First-principles data

B2NP (I-42d) | HSE06 hybrid DFT | calculated lowest direct bandgap: 3.356 eV
CaAl2O4 (P6322) | HSE06 hybrid DFT | calculated lowest direct bandgap: 5.085 eV
PbSe (R-3m) | B3PW91 | calculated lowest direct bandgap: 0.525 eV; vs measured: PbSe (rocksalt, Fm-3m): smallest direct gap = 0.29 eV (300 K, direct)
Al6P5As (P-4m2), uniaxially strained by -0.8% along [001] | SOGGA11 | calculated lowest direct bandgap: 0.990 eV